Relaxed structures from a DFT study of an As vacancy near the interface of pseudomorphic In0.5Al0.5As on In0.5Ga0.5As(001)

They can include metastable forms and reference structures, such as a clean host or a free molecule. Learned potentials proposed many of the starting structures, and made any amorphous part.

A periodic cell (Al24As95Ga24In48, charge +3), relaxed in r2SCAN:
191
Lattice="11.8138 0 0 0 11.8138 0 0 0 35.1779" pbc="T T T"
As 4.306 1.468 0.701
As 10.213 1.468 0.701
As 1.601 4.438 0.701
As 7.508 4.438 0.701
As 4.306 7.375 0.702
As 10.213 7.375 0.701
As 1.601 10.345 0.701
As 7.507 10.345 0.701
In 0.003 0.003 2.164
In 5.91 0.004 2.164
Ga 2.956 2.958 2.153
Ga 8.863 2.957 2.154
In 0.003 5.911 2.165
In 5.91 5.91 2.163
Ga 2.955 8.865 2.155
Ga 8.862 8.863 2.154
As 1.596 1.489 3.622
As 7.502 1.488 3.625
As 4.313 4.433 3.623
As 10.219 4.433 3.624
As 1.595 7.397 3.625
As 7.502 7.395 3.623
As 4.312 10.341 3.624
As 10.22 10.339 3.623
Ga 2.957 0.014 5.066
Ga 8.864 0.01 5.066
In 0.003 2.963 5.079
In 5.91 2.965 5.08
Ga 2.957 5.919 5.066
Ga 8.862 5.917 5.067
In 0.001 8.871 5.081
In 5.909 8.87 5.078
As 4.313 1.489 6.547
As 10.22 1.486 6.545
As 1.596 4.449 6.542
As 7.503 4.449 6.546
As 4.314 7.394 6.545
As 10.218 7.393 6.547
As 1.594 10.361 6.543
As 7.503 10.354 6.543
In 0.003 0.021 7.999
In 5.915 0.019 7.992
Ga 2.958 2.977 7.983
Ga 8.864 2.971 7.983
In 0.001 5.92 7.993
In 5.912 5.925 7.997
Ga 2.955 8.884 7.975
Ga 8.859 8.875 7.985
As 1.594 1.512 9.469
As 7.506 1.501 9.467
As 10.217 4.448 9.47
As 4.314 4.451 9.472
As 1.595 7.413 9.455
As 7.504 7.404 9.475
As 4.316 10.356 9.461
As 10.215 10.355 9.466
Ga 2.968 0.038 10.887
Ga 8.865 0.027 10.903
In 5.919 2.982 10.913
In 11.811 2.982 10.92
Ga 8.86 5.922 10.914
Ga 2.959 5.952 10.89
In 5.9 8.877 10.909
In 11.802 8.869 10.902
As 4.318 1.505 12.39
As 10.218 1.5 12.398
As 1.591 4.497 12.377
As 7.503 4.454 12.406
As 4.316 7.403 12.405
As 10.219 7.403 12.404
As 1.597 10.364 12.354
As 7.497 10.36 12.384
In 0.021 0.013 13.799
In 5.927 0.039 13.831
Ga 2.979 3.041 13.782
Ga 8.864 2.977 13.842
Ga 2.944 8.91 13.789
Ga 8.831 8.867 13.822
In -0.001 5.936 13.863
In 5.914 5.931 13.857
As 1.569 1.579 15.25
As 7.504 1.504 15.334
As 10.219 4.446 15.336
As 4.318 4.452 15.335
As 7.497 7.408 15.345
As 4.324 10.325 15.33
As 10.196 10.402 15.295
As 1.653 7.433 15.358
Ga 3.264 0.365 16.439
In 11.515 8.597 16.554
Ga 8.823 0.011 16.791
In 0.011 3.007 16.806
In 5.919 2.983 16.793
Ga 2.95 5.882 16.813
Ga 8.829 5.891 16.786
In 5.941 8.889 16.834
As 10.192 1.512 18.231
As 4.329 1.469 18.304
As 1.603 4.439 18.291
As 7.495 4.435 18.29
As 10.185 7.326 18.349
As 4.33 7.37 18.267
As 7.528 10.348 18.291
Al 2.955 2.97 19.734
Al 8.835 2.962 19.762
In 0 5.846 19.792
In 5.92 5.875 19.803
Al 8.826 8.846 19.758
In 5.942 11.792 19.77
In 11.508 0.263 20.062
Al 3.278 8.471 20.135
As 1.653 1.458 21.22
As 7.508 1.474 21.233
As 4.309 4.383 21.237
As 10.209 4.385 21.242
As 7.508 7.379 21.241
As 4.322 10.33 21.242
As 1.552 7.307 21.321
As 10.19 10.242 21.283
Al 8.861 5.883 22.708
Al 2.946 11.77 22.749
Al 8.831 11.796 22.728
In 5.913 2.93 22.751
In 11.811 2.93 22.757
Al 2.966 5.826 22.755
In 0.012 8.845 22.827
In 5.928 8.822 22.78
As 4.307 1.434 24.171
As 10.209 1.429 24.173
As 1.599 4.392 24.202
As 7.511 4.427 24.172
As 4.303 7.333 24.181
As 10.202 7.333 24.188
As 1.609 10.338 24.217
As 7.504 10.335 24.196
Al 8.859 2.936 25.637
Al 2.96 2.91 25.659
In 5.915 5.879 25.69
In 11.809 5.877 25.696
Al 2.965 8.826 25.66
Al 8.861 8.833 25.654
In 5.898 11.797 25.699
In 11.802 11.803 25.707
As 1.603 1.469 27.122
As 7.513 1.478 27.104
As 4.304 4.389 27.106
As 10.205 4.386 27.111
As 1.603 7.373 27.109
As 7.509 7.379 27.112
As 4.304 10.295 27.116
As 10.205 10.297 27.113
In 0 2.938 28.615
In 5.911 2.936 28.608
Al 2.957 5.884 28.569
Al 8.861 5.888 28.57
In 0.002 8.839 28.609
In 5.912 8.841 28.615
Al 2.954 11.79 28.576
Al 8.858 11.798 28.57
As 4.303 1.446 30.033
As 10.207 1.446 30.035
As 1.605 4.432 30.037
As 7.511 4.431 30.036
As 4.302 7.351 30.034
As 10.209 7.352 30.034
As 1.602 10.333 30.037
As 7.512 10.34 30.036
Al 2.956 2.941 31.491
Al 8.862 2.942 31.492
In 0.002 5.896 31.523
In 5.908 5.895 31.523
Al 2.955 8.846 31.492
Al 8.863 8.85 31.491
In 0.001 11.802 31.522
In 5.908 11.803 31.523
As 1.603 1.48 32.957
As 7.51 1.481 32.959
As 4.303 4.41 32.959
As 10.21 4.41 32.958
As 1.603 7.387 32.96
As 7.51 7.388 32.958
As 4.303 10.317 32.958
As 10.21 10.317 32.959
In 0.003 2.949 34.434
In 5.91 2.95 34.435
Al 2.956 5.902 34.412
Al 8.863 5.903 34.41
In 0.003 8.856 34.435
In 5.909 8.857 34.434
Al 2.956 11.809 34.41
Al 8.862 11.81 34.411

A periodic cell (Al24As95Ga24In48, charge -4, net moment 1 μB), relaxed in r2SCAN:
191
Lattice="11.8138 0 0 0 11.8138 0 0 0 35.1779" pbc="T T T"
As 4.289 1.438 0.683
As 10.196 1.445 0.691
As 1.579 4.427 0.692
As 7.488 4.426 0.692
As 10.197 7.345 0.684
As 4.29 7.352 0.691
As 1.581 10.333 0.693
As 7.486 10.334 0.692
In 5.906 0.004 2.178
In 11.811 0 2.187
Ga 2.956 2.952 2.156
Ga 8.857 2.953 2.166
In 0 5.912 2.18
In 5.904 5.906 2.187
Ga 2.951 8.859 2.166
Ga 8.864 8.859 2.157
As 1.59 1.497 3.638
As 7.492 1.494 3.643
As 4.305 4.426 3.642
As 10.215 4.431 3.638
As 1.588 7.403 3.646
As 7.497 7.403 3.638
As 4.31 10.337 3.639
As 10.212 10.334 3.643
Ga 2.964 0.029 5.105
Ga 8.878 0.033 5.112
In 0.014 2.983 5.132
In 5.921 2.986 5.137
Ga 2.973 5.938 5.112
Ga 8.871 5.936 5.107
In 0.017 8.899 5.139
In 5.922 8.889 5.133
As 4.318 1.5 6.583
As 10.229 1.509 6.587
As 1.604 4.477 6.584
As 7.51 4.481 6.586
As 4.325 7.413 6.588
As 10.231 7.406 6.58
As 1.607 10.397 6.589
As 7.512 10.383 6.584
In 5.923 0.044 8.083
In 0.031 0.073 8.087
Ga 2.97 3 8.061
Ga 8.89 3.019 8.06
In 0.022 5.957 8.086
In 5.935 5.966 8.087
Ga 2.981 8.921 8.056
Ga 8.889 8.912 8.056
As 7.524 1.545 9.509
As 4.325 4.478 9.522
As 10.242 4.482 9.546
As 1.614 7.464 9.515
As 7.534 7.453 9.535
As 4.328 10.381 9.541
As 10.261 10.378 9.515
As 1.602 1.57 9.559
Ga 2.955 0.053 11.018
Ga 8.903 0.071 10.974
In 5.932 3.013 11.01
Ga 2.972 5.983 10.993
Ga 8.914 5.994 11.03
In 0.04 8.928 11.044
In 5.944 8.927 11.039
In 0.03 3.061 11.088
As 4.319 1.542 12.446
As 7.529 4.506 12.449
As 7.58 10.409 12.436
As 10.248 1.516 12.469
As 1.582 4.626 12.52
As 4.34 7.422 12.461
As 10.257 7.469 12.51
As 1.618 10.406 12.506
In 5.968 0.066 13.878
Ga 2.935 3.049 13.887
Ga 8.901 3.036 13.922
In 5.942 5.964 13.963
Ga 2.99 8.882 13.978
Ga 8.965 9.016 14.012
In 11.741 11.792 14.03
In 0.072 6.161 14.138
As 1.609 1.551 15.3
As 7.519 1.552 15.349
As 4.414 10.386 15.311
As 4.315 4.466 15.368
As 10.256 4.513 15.396
As 7.565 7.441 15.374
As 10.4 10.212 15.612
As 1.591 7.728 15.671
Ga 2.824 11.709 16.738
Ga 8.909 11.808 16.733
In 0.012 2.965 16.833
Ga 2.958 5.986 16.805
In 5.933 8.88 16.835
In 5.878 2.95 16.853
Ga 8.957 6.029 16.916
In 1.362 9.769 17.843
As 10.415 7.608 18.127
As 4.243 1.41 18.216
As 10.172 1.495 18.262
As 7.55 4.421 18.252
As 1.602 4.466 18.289
As 4.446 7.269 18.305
As 7.534 10.36 18.285
In 11.695 11.516 19.43
Al 2.902 2.876 19.689
Al 8.832 2.924 19.715
In 11.712 5.956 19.66
Al 2.908 8.616 19.665
Al 8.902 8.782 19.672
In 5.842 11.763 19.697
In 5.962 5.786 19.776
As 1.498 1.295 21.029
As 4.222 10.228 21.121
As 7.467 1.423 21.185
As 4.268 4.337 21.198
As 10.196 4.386 21.183
As 7.514 7.345 21.201
As 10.139 10.292 21.219
As 1.574 7.245 21.256
In 11.799 2.819 22.539
Al 8.845 5.852 22.641
In 5.852 8.807 22.605
In 11.784 8.812 22.606
Al 2.888 11.739 22.554
Al 8.801 11.747 22.649
In 5.872 2.878 22.653
Al 2.91 5.786 22.679
As 4.244 1.379 24.092
As 10.176 1.419 24.105
As 1.546 4.294 24.116
As 7.478 4.377 24.124
As 4.271 7.309 24.117
As 10.193 7.326 24.124
As 1.572 10.284 24.105
As 7.446 10.272 24.13
Al 2.914 2.855 25.566
Al 8.831 2.895 25.564
In 11.784 5.822 25.555
In 5.876 5.851 25.581
Al 2.916 8.797 25.555
Al 8.821 8.797 25.562
In 5.846 11.744 25.576
In 11.776 11.753 25.558
As 7.466 1.422 27.042
As 4.264 4.353 27.041
As 1.566 7.318 27.039
As 10.172 10.273 27.045
As 1.561 1.406 27.065
As 10.176 4.365 27.058
As 7.478 7.332 27.062
As 4.254 10.264 27.064
In 5.874 2.9 28.516
In 11.783 2.898 28.522
Al 2.922 5.845 28.495
Al 8.831 5.853 28.51
In 5.874 8.807 28.523
In 11.78 8.801 28.506
Al 2.914 11.75 28.518
Al 8.824 11.759 28.496
As 4.271 1.417 29.991
As 10.174 1.414 29.985
As 1.57 4.389 29.991
As 7.473 4.389 29.99
As 4.269 7.317 29.984
As 10.18 7.327 29.992
As 1.559 10.286 29.993
As 7.476 10.299 29.992
Al 2.928 2.911 31.448
Al 8.833 2.909 31.439
Al 2.926 8.81 31.44
Al 8.834 8.82 31.447
In 5.88 5.867 31.47
In 11.79 5.867 31.472
In 5.881 11.775 31.473
In 11.783 11.772 31.469
As 1.574 1.45 32.93
As 7.484 1.454 32.931
As 4.275 4.383 32.931
As 10.181 4.377 32.921
As 1.578 7.359 32.933
As 7.482 7.359 32.931
As 4.273 10.282 32.92
As 10.181 10.29 32.932
In 5.89 2.929 34.42
In 11.796 2.934 34.417
Al 2.935 5.882 34.394
Al 8.847 5.878 34.385
In 5.889 8.841 34.417
In 11.797 8.836 34.42
Al 2.938 11.783 34.384
Al 8.841 11.79 34.393

A periodic cell (Al24As95Ga24In48, charge -4, net moment 1 μB), relaxed in r2SCAN:
191
Lattice="11.8138 0 0 0 11.8138 0 0 0 35.1779" pbc="T T T"
As 10.199 1.444 0.685
As 4.292 1.45 0.69
As 1.58 4.43 0.689
As 7.487 4.432 0.689
As 4.292 7.351 0.686
As 10.198 7.357 0.69
As 1.58 10.338 0.689
As 7.488 10.337 0.689
Ga 2.942 2.954 2.158
Ga 8.852 2.951 2.155
In 5.896 5.904 2.175
In 11.802 5.903 2.182
Ga 2.945 8.859 2.156
Ga 8.848 8.86 2.159
In 5.895 11.809 2.182
In 11.802 11.811 2.175
As 1.569 1.498 3.635
As 7.479 1.496 3.638
As 4.289 4.432 3.638
As 10.195 4.429 3.64
As 1.571 7.404 3.639
As 7.476 7.403 3.636
As 4.287 10.337 3.641
As 10.195 10.339 3.637
Ga 2.941 0.033 5.101
Ga 8.843 0.025 5.105
In 5.891 2.976 5.128
In 11.802 2.979 5.128
Ga 2.938 5.933 5.105
Ga 8.85 5.937 5.102
In 5.894 8.885 5.127
In 11.797 8.885 5.128
As 4.285 1.506 6.584
As 10.195 1.501 6.579
As 1.57 4.476 6.583
As 7.474 4.481 6.574
As 4.286 7.41 6.58
As 10.191 7.411 6.584
As 1.561 10.396 6.572
As 7.475 10.382 6.582
Ga 8.84 3.006 8.044
Ga 2.926 8.92 8.038
In 5.885 0.046 8.072
In 11.792 0.052 8.086
Ga 2.937 3.007 8.059
In 5.887 5.953 8.078
In 11.796 5.957 8.073
Ga 8.843 8.913 8.057
As 7.471 1.548 9.514
As 1.565 1.553 9.534
As 4.281 4.485 9.536
As 10.19 4.478 9.519
As 1.56 7.47 9.513
As 7.469 7.455 9.527
As 4.27 10.388 9.517
As 10.188 10.384 9.536
Ga 2.918 0.062 11.01
Ga 8.824 0.071 11
In 5.878 3.008 11.02
In 11.789 3.035 11.033
Ga 2.922 6 10.993
Ga 8.838 5.973 10.997
In 5.861 8.927 11.017
In 11.787 8.927 11.038
As 4.269 1.541 12.47
As 10.197 1.528 12.458
As 7.469 4.508 12.457
As 1.542 4.576 12.461
As 10.181 7.44 12.478
As 4.269 7.454 12.484
As 1.566 10.409 12.487
As 7.431 10.433 12.454
Ga 8.837 3.021 13.92
Ga 2.893 3.068 13.901
Ga 8.804 8.95 13.917
In 5.827 0.053 13.998
In 11.78 0.066 13.99
In 5.876 5.979 13.958
In 11.794 6.036 14.033
Ga 2.914 8.928 13.998
As 1.559 1.626 15.356
As 7.473 1.554 15.369
As 4.266 4.506 15.395
As 10.19 4.477 15.397
As 7.458 7.471 15.403
As 10.152 10.379 15.379
As 1.506 7.564 15.523
As 4.205 10.432 15.478
Ga 8.889 0.12 16.868
In 11.7 2.931 16.93
In 5.909 3.04 16.852
Ga 2.891 5.984 16.877
Ga 8.835 5.961 16.857
In 5.844 8.936 16.9
Ga 2.757 0.131 16.965
In 11.777 9.178 17.105
As 4.371 1.527 18.276
As 1.594 4.417 18.31
As 7.515 4.466 18.314
As 10.21 7.396 18.29
As 7.538 10.357 18.298
As 10.368 1.279 18.442
As 4.241 7.452 18.375
In 1.349 10.804 18.921
Al 8.928 2.87 19.658
In 5.918 11.809 19.747
Al 2.96 2.888 19.766
In 5.888 5.926 19.769
In 11.812 5.913 19.752
Al 8.935 8.9 19.798
Al 2.902 8.886 19.977
As 1.58 1.187 20.938
As 10.431 10.458 20.985
As 7.56 1.446 21.204
As 10.243 4.35 21.189
As 4.319 4.385 21.225
As 7.563 7.351 21.217
As 1.595 7.29 21.336
As 4.44 10.283 21.315
In 0.074 2.735 22.472
Al 8.98 11.703 22.542
In 5.942 2.898 22.648
Al 8.904 5.84 22.644
In 11.743 8.892 22.591
Al 2.973 11.798 22.593
Al 2.961 5.803 22.714
In 6.016 8.797 22.738
As 4.326 1.423 24.127
As 10.245 1.409 24.083
As 1.59 4.267 24.091
As 7.535 4.386 24.134
As 4.329 7.32 24.149
As 10.238 7.332 24.126
As 1.626 10.293 24.094
As 7.616 10.313 24.147
Al 8.901 2.888 25.545
In 0.027 5.814 25.53
Al 2.97 2.879 25.582
In 5.929 5.85 25.599
Al 2.959 8.819 25.557
Al 8.905 8.802 25.594
In 0.027 11.759 25.551
In 5.943 11.754 25.558
As 7.534 1.434 27.047
As 10.226 4.372 27.048
As 1.612 7.32 27.03
As 4.32 10.285 27.047
As 1.612 1.418 27.069
As 4.313 4.368 27.065
As 7.527 7.342 27.073
As 10.247 10.287 27.069
In 0.01 2.905 28.516
In 5.926 2.898 28.516
Al 2.961 5.861 28.502
Al 8.876 5.853 28.507
In 0.024 8.797 28.513
In 5.912 8.816 28.52
Al 2.968 11.758 28.509
Al 8.877 11.767 28.504
As 4.311 1.424 29.991
As 10.215 1.429 29.996
As 1.603 4.4 29.991
As 7.513 4.395 29.994
As 4.304 7.335 29.994
As 10.218 7.331 29.991
As 1.611 10.294 29.995
As 7.511 10.308 29.991
Al 2.956 2.915 31.438
Al 8.862 2.915 31.449
Al 8.862 8.822 31.438
In 0.002 5.868 31.471
In 5.908 5.868 31.466
Al 2.957 8.821 31.453
In 0.004 11.771 31.464
In 5.91 11.775 31.471
As 1.598 1.458 32.926
As 7.503 1.458 32.934
As 4.294 4.387 32.925
As 10.202 4.391 32.933
As 1.595 7.364 32.935
As 7.504 7.367 32.927
As 4.297 10.298 32.934
As 10.201 10.293 32.924
In 5.899 2.932 34.414
In 11.807 2.926 34.413
Al 2.949 5.88 34.387
Al 8.851 5.885 34.389
In 5.9 8.833 34.416
In 11.805 8.838 34.414
Al 2.945 11.792 34.389
Al 8.856 11.787 34.386

A periodic cell (Al24As95Ga24In48, charge -3), relaxed in r2SCAN:
191
Lattice="11.8138 0 0 0 11.8138 0 0 0 35.1779" pbc="T T T"
As 4.309 1.468 0.694
As 10.216 1.468 0.697
As 1.601 4.444 0.694
As 7.509 4.442 0.695
As 4.309 7.375 0.697
As 10.217 7.376 0.694
As 1.603 10.349 0.695
As 7.509 10.35 0.694
In 0.001 0.001 2.186
In 5.907 0.002 2.186
Ga 2.954 2.956 2.168
Ga 8.86 2.956 2.171
In 0.001 5.91 2.186
In 5.908 5.908 2.186
Ga 2.954 8.863 2.172
Ga 8.863 8.864 2.169
As 1.591 1.492 3.641
As 7.497 1.492 3.643
As 4.311 4.424 3.642
As 10.217 4.427 3.643
As 1.591 7.399 3.645
As 7.5 7.398 3.64
As 4.31 10.333 3.645
As 10.219 10.332 3.644
Ga 2.946 0.007 5.118
Ga 8.856 0.006 5.117
In 5.902 2.958 5.144
In 11.81 2.959 5.141
Ga 2.951 5.911 5.117
Ga 8.856 5.914 5.118
In 0 8.868 5.147
In 5.906 8.864 5.139
As 4.305 1.47 6.59
As 10.211 1.474 6.587
As 1.588 4.448 6.588
As 7.493 4.453 6.59
As 4.31 7.377 6.586
As 10.214 7.379 6.59
As 1.585 10.366 6.596
As 7.496 10.356 6.587
In 5.897 0.002 8.097
In 11.796 0.016 8.107
Ga 2.94 2.955 8.071
Ga 8.85 2.962 8.069
In 5.898 5.915 8.101
In 11.809 5.914 8.096
Ga 2.953 8.872 8.063
Ga 8.856 8.871 8.071
As 1.581 1.501 9.548
As 7.49 1.496 9.534
As 4.297 4.423 9.535
As 10.213 4.423 9.535
As 1.587 7.419 9.523
As 7.492 7.412 9.538
As 4.312 10.323 9.542
As 10.2 10.337 9.546
Ga 8.83 0.008 11.041
In 5.881 2.943 11.044
Ga 2.936 5.925 11.007
Ga 8.861 5.926 11.012
In 0.012 8.893 11.048
Ga 2.934 11.801 11.023
In 11.801 2.971 11.07
In 5.917 8.877 11.074
As 10.228 1.439 12.489
As 4.269 1.468 12.473
As 7.491 4.447 12.45
As 1.567 4.502 12.485
As 4.294 7.381 12.478
As 10.215 7.409 12.468
As 1.587 10.362 12.514
As 7.477 10.38 12.542
Ga 8.846 2.944 13.914
Ga 2.837 2.916 13.953
In 5.898 5.908 13.961
In 0.001 6 14.016
Ga 2.958 8.86 14.01
Ga 8.935 8.923 14.001
In 5.771 11.784 14.048
In 0.027 0.041 14.083
As 4.299 4.376 15.348
As 7.479 1.464 15.361
As 10.203 4.436 15.356
As 7.525 7.404 15.363
As 1.713 1.408 15.51
As 1.551 7.49 15.522
As 10.373 10.24 15.548
As 4.148 10.359 15.558
In 0.021 2.927 16.765
Ga 2.957 5.878 16.795
Ga 8.869 5.913 16.833
In 5.893 8.861 16.809
Ga 8.888 11.788 16.793
In 5.886 2.916 16.867
In 0.352 9.052 17.479
Ga 2.782 11.229 17.797
As 10.192 1.494 18.243
As 4.371 7.285 18.249
As 4.307 1.441 18.314
As 1.6 4.41 18.287
As 7.514 4.42 18.273
As 10.229 7.37 18.271
As 7.503 10.337 18.288
In 0.266 11.669 19.13
Al 2.888 8.944 19.335
Al 2.985 2.926 19.742
Al 8.88 2.944 19.713
In 0.012 5.911 19.744
Al 8.905 8.864 19.725
In 5.925 0.018 19.774
In 5.944 5.879 19.759
As 10.355 10.421 21.021
As 1.57 1.363 21.068
As 1.68 7.446 21.094
As 4.263 10.265 21.11
As 7.559 1.478 21.223
As 4.316 4.424 21.222
As 10.233 4.401 21.206
As 7.533 7.394 21.21
In 0.023 8.881 22.526
In 0.039 2.862 22.577
Al 2.952 5.943 22.603
Al 8.887 5.901 22.638
In 5.884 8.867 22.615
Al 2.959 11.78 22.558
Al 8.962 11.777 22.569
In 5.925 2.938 22.653
As 4.304 1.437 24.09
As 10.239 1.448 24.117
As 1.614 4.407 24.067
As 7.531 4.428 24.127
As 4.313 7.374 24.126
As 10.258 7.397 24.08
As 1.618 10.322 24.089
As 7.553 10.331 24.068
Al 2.967 2.941 25.533
In 0.023 5.89 25.53
Al 8.885 8.852 25.534
In 5.941 11.796 25.531
Al 8.887 2.937 25.557
In 5.92 5.901 25.572
Al 2.962 8.86 25.555
In 0.033 11.79 25.559
As 1.623 1.476 27.044
As 7.524 1.469 27.042
As 4.313 4.41 27.042
As 10.232 4.423 27.04
As 1.613 7.373 27.04
As 7.532 7.388 27.042
As 4.328 10.331 27.038
As 10.227 10.32 27.045
In 0.017 2.947 28.504
In 5.919 2.941 28.505
Al 2.965 5.897 28.494
Al 8.877 5.901 28.494
In 0.011 8.844 28.506
In 5.923 8.855 28.505
Al 2.975 11.81 28.494
Al 8.876 11.803 28.495
As 4.317 1.465 29.993
As 10.223 1.466 29.984
As 1.614 4.432 29.989
As 7.521 4.431 29.982
As 4.317 7.371 29.983
As 10.22 7.369 29.992
As 1.616 10.337 29.979
As 7.521 10.339 29.989
Al 8.871 2.949 31.442
Al 2.964 2.95 31.447
Al 2.964 8.856 31.44
Al 8.87 8.856 31.447
In 0.01 5.9 31.462
In 5.918 5.902 31.457
In 0.012 11.808 31.454
In 5.919 11.808 31.463
As 1.608 1.482 32.93
As 7.517 1.485 32.931
As 4.313 4.422 32.932
As 10.218 4.419 32.932
As 1.61 7.391 32.929
As 7.514 7.39 32.931
As 4.311 10.326 32.931
As 10.22 10.329 32.93
Al 8.867 0 34.393
In 0.005 2.951 34.415
In 5.913 2.952 34.414
Al 2.959 5.907 34.393
Al 8.866 5.906 34.393
In 0.007 8.86 34.413
In 5.912 8.858 34.416
Al 2.959 11.812 34.392

A periodic cell (Al24As95Ga24In48, charge -3), relaxed in r2SCAN:
191
Lattice="11.8138 0 0 0 11.8138 0 0 0 35.1779" pbc="T T T"
As 4.297 1.462 0.694
As 10.204 1.462 0.695
As 1.59 4.438 0.697
As 7.498 4.437 0.695
As 4.298 7.369 0.695
As 10.205 7.37 0.695
As 1.591 10.344 0.696
As 7.498 10.345 0.696
In 5.906 0.008 2.183
In 11.812 0.006 2.183
Ga 2.951 2.959 2.166
Ga 8.857 2.958 2.168
In 0 5.916 2.186
In 5.905 5.912 2.184
Ga 2.951 8.865 2.169
Ga 8.859 8.867 2.168
As 1.59 1.5 3.634
As 7.496 1.499 3.641
As 4.309 4.432 3.639
As 10.216 4.433 3.636
As 1.591 7.408 3.644
As 7.498 7.405 3.635
As 4.311 10.339 3.636
As 10.216 10.34 3.64
Ga 2.957 0.022 5.104
Ga 8.863 0.022 5.114
In 0.005 2.977 5.132
In 5.909 2.975 5.14
Ga 2.958 5.926 5.114
Ga 8.864 5.929 5.107
In 0.005 8.888 5.142
In 5.913 8.882 5.133
As 4.309 1.488 6.58
As 10.222 1.496 6.578
As 1.595 4.467 6.581
As 7.503 4.475 6.579
As 4.318 7.399 6.579
As 10.222 7.395 6.577
As 1.599 10.391 6.581
As 7.504 10.374 6.581
In 5.909 0.029 8.083
In 0.016 0.055 8.091
Ga 2.956 2.984 8.062
Ga 8.871 2.998 8.055
In 0.008 5.941 8.087
In 5.92 5.948 8.091
Ga 2.962 8.901 8.05
Ga 8.875 8.895 8.057
As 7.51 1.531 9.503
As 4.312 4.459 9.517
As 10.229 4.459 9.533
As 1.6 7.449 9.509
As 7.52 7.439 9.53
As 4.314 10.36 9.527
As 10.248 10.359 9.51
As 1.588 1.556 9.552
Ga 2.938 0.031 11.011
Ga 8.89 0.055 10.971
In 5.918 2.996 11.012
Ga 2.959 5.966 10.99
Ga 8.897 5.97 11.024
In 0.026 8.911 11.045
In 5.926 8.91 11.039
In 0.015 3.043 11.09
As 4.304 1.521 12.435
As 7.516 4.49 12.445
As 7.562 10.397 12.425
As 10.235 1.498 12.464
As 1.569 4.613 12.511
As 4.327 7.403 12.454
As 10.242 7.446 12.498
As 1.605 10.39 12.5
In 5.954 0.052 13.878
Ga 2.922 3.032 13.88
Ga 8.89 3.021 13.921
In 5.931 5.95 13.964
Ga 2.978 8.866 13.975
Ga 8.945 8.998 14.001
In 11.73 11.776 14.03
In 0.059 6.147 14.139
As 1.596 1.538 15.296
As 7.508 1.539 15.344
As 4.4 10.371 15.307
As 4.304 4.45 15.36
As 10.245 4.499 15.392
As 7.553 7.429 15.37
As 10.382 10.193 15.599
As 1.58 7.716 15.666
Ga 2.816 11.704 16.738
Ga 8.899 11.794 16.728
In 0.005 2.956 16.833
Ga 2.949 5.972 16.802
In 5.923 8.871 16.836
In 5.872 2.943 16.852
Ga 8.952 6.023 16.914
In 1.362 9.762 17.853
As 10.416 7.606 18.118
As 4.239 1.403 18.214
As 7.548 4.416 18.247
As 10.164 1.484 18.255
As 1.596 4.458 18.287
As 4.442 7.256 18.3
As 7.527 10.351 18.281
In 11.696 11.518 19.431
Al 2.903 2.874 19.689
Al 8.832 2.92 19.712
In 11.71 5.955 19.657
Al 2.914 8.608 19.669
Al 8.905 8.78 19.668
In 5.843 11.762 19.696
In 5.965 5.783 19.776
As 1.501 1.296 21.03
As 4.226 10.227 21.122
As 7.469 1.423 21.184
As 4.27 4.338 21.197
As 10.198 4.385 21.18
As 7.518 7.346 21.199
As 10.141 10.292 21.217
As 1.574 7.244 21.255
In 11.807 2.826 22.54
Al 8.851 5.855 22.641
In 5.862 8.811 22.606
In 11.79 8.817 22.605
Al 2.895 11.743 22.555
Al 8.808 11.752 22.648
In 5.877 2.883 22.653
Al 2.917 5.791 22.678
As 4.251 1.387 24.096
As 10.182 1.427 24.106
As 1.553 4.301 24.12
As 7.484 4.383 24.125
As 4.278 7.316 24.118
As 10.199 7.333 24.125
As 1.579 10.289 24.107
As 7.455 10.278 24.134
Al 2.924 2.867 25.57
Al 8.842 2.905 25.564
In 11.794 5.833 25.555
In 5.886 5.861 25.579
Al 2.927 8.807 25.556
Al 8.833 8.807 25.565
In 5.858 11.755 25.576
In 11.786 11.764 25.556
As 7.478 1.433 27.047
As 4.276 4.367 27.048
As 1.577 7.33 27.044
As 1.571 1.417 27.069
As 10.187 4.378 27.062
As 7.488 7.342 27.066
As 4.266 10.277 27.068
As 10.185 10.287 27.052
In 5.889 2.913 28.516
In 11.796 2.912 28.521
Al 2.936 5.861 28.5
Al 8.843 5.866 28.513
In 5.887 8.821 28.523
In 11.795 8.815 28.507
Al 2.927 11.764 28.52
Al 8.838 11.775 28.501
As 4.284 1.434 29.996
As 10.187 1.435 29.995
As 1.584 4.403 29.996
As 7.488 4.402 29.998
As 4.282 7.337 29.994
As 10.193 7.344 29.997
As 1.575 10.299 30.001
As 7.49 10.312 29.996
Al 2.94 2.927 31.451
Al 8.846 2.927 31.452
In 5.893 5.881 31.468
In 11.802 5.882 31.467
Al 2.939 8.829 31.453
Al 8.847 8.836 31.451
In 5.894 11.79 31.468
In 11.797 11.787 31.467
As 1.585 1.464 32.934
As 7.494 1.466 32.937
As 4.29 4.401 32.936
As 10.197 4.402 32.935
As 1.587 7.37 32.939
As 7.494 7.373 32.935
As 4.29 10.307 32.934
As 10.195 10.309 32.938
In 5.9 2.944 34.418
In 11.807 2.944 34.418
Al 2.946 5.895 34.397
Al 8.853 5.897 34.395
In 5.9 8.851 34.418
In 11.807 8.851 34.418
Al 2.945 11.802 34.394
Al 8.852 11.804 34.396
